When the etch step (*O)3Si(OH) + HBr(g) → (*O)3SiBr + H2O(g) (HBr replacing OH) on α-cristobalite SiO2(101) with a single-silanol density of 4.9 × 10^14 cm⁻² (1.63 nm² cell) is calculated with transition-state theory on ωB97M-V//r2SCAN+rVV10 with a CCSD(T) cluster correction (remark: r2SCAN+rVV10 missed its lab check on barriers), the log10 of the reaction rate per free site (s⁻¹) from the gas at 1 Torr and 25 °C is -13.8, the log10 of the reaction rate per free site (s⁻¹) from the gas at 1 Torr and 250 °C is -6.9, the log10 of the reaction rate per free site (s⁻¹) from the gas at 1 Torr and 600 °C is -3.1, the log10 of the rate constant (s⁻¹) from the adsorbed state at 25 °C is -7.3 and the log10 of the rate constant (s⁻¹) from the adsorbed state at 250 °C is 1.3. We ran transition-state theory on HSE06-D3(BJ)//r2SCAN+rVV10 with a ωB97M-V cluster correction on the etch step (*Si)(*SiF)2SiF + HF(g) → (*SiF)2SiF2 + *SiH (HF breaking the Si-Si back bond) on Si(110), with one F on each top Si atom (1.25 nm² cell) (remark: r2SCAN+rVV10 missed its lab check on barriers) and found that its log10 of the reaction rate per free site in s⁻¹ from the gas phase at 1 Torr and 25 °C is -22.3, its log10 of the reaction rate per free site in s⁻¹ from the gas phase at 1 Torr and 250 °C is -11.4, its log10 of the reaction rate per free site in s⁻¹ from the gas phase at 1 Torr and 600 °C is -5.5 and its log10 of the rate constant in s⁻¹ for reaction from the adsorbed state at 25 °C is -15.6.